Computed values

silicon-doped InAs (F-43m) with a dopant concentration of 2.8×10²⁰ atoms/cm³ (1.56% of the arsenic replaced) (non-SOC calculation, ordered array of charge-neutral dopants, undoped r2SCAN+rVV10 cell parameters) was studied in DFT (r2SCAN) (remark: not checked against measurements), where its rms hole–impurity matrix element times supercell volume at momentum transfer 0.45 Å⁻¹, 0.17 eV from the band edge equals 68 eV Å³. SiHCH2CHCH2 adsorbed on Si-terminated PtSi(011) (axes b < a < c) was studied in RPBE//rev-vdW-DF2 (remark: the same calculation in rev-vdW-DF2 missed its lab check), where its energy of formation from CH4(g), SiH4(g) and H2(g) equals 2.45 eV. Within PBE0-D3(BJ), gaseous [GaMe3]2 is found to have a shortest center-to-ligand Ga-C distance of 1.959 angstrom, a maximum Ga-C distance between the central atom and its ligands of 2.203 angstrom, an IAO atomic charge at the Ga center of 0.83 e, a central-atom Ga charge from Bader charge analysis of 1.33 e and an intramolecular distance between the two central atoms of 2.559 angstrom. The etch step (*O)2SiF2 + H(g) → (*O)SiHF2 + *O• (H• breaking the Si-O back bond, from the Si side; once the site has reacted with 1 HF) on α-cristobalite SiO2(101) with 4.9 single silanols per nm² (1.63 nm² cell) was studied in transition-state theory on HSE06-D3(BJ)//r2SCAN+rVV10 (remark: this method missed its lab check on barriers; semilocal DFT tends to lower or remove radicals' barriers), where its log10(rate/s⁻¹) per free site, from the gas at 1 Torr and 25 °C equals -38.8, its log10(rate/s⁻¹) per free site, from the gas at 1 Torr and 250 °C equals -19.9 and its log10(rate/s⁻¹) per free site, from the gas at 1 Torr and 600 °C equals -9.9.